Crystal	Space group	Case	Functional	Remark	Activation energy for migration in three dimensions [eV]	Highest transition-state energy among the impurity hops, referenced to the ground-state impurity–vacancy complex [eV]
HfN (hafnium(III) nitride)	Fm-3m	vacancy-mediated Ge diffusion, substitutional on the Hf site, paired with V_Hf	RPBE on r²SCAN geometries	not checked against measurements; activation energies built on it missed their lab check	3.05	0.79